Calculated properties

HSE06 predicts that RbPd2Br5 (C2/c, #15) has a computed band gap of 1.62 eV.